Simulation summary

[DFT (LDA)] RhPt4Au4 (I4/mmm) (remark: doubtful: it includes the strain energy of another functional's geometry): excess enthalpy over a mechanical mixture of I4/mmm Pt5Au4 and I4/mmm Rh5Au4 = 2.254 meV/atom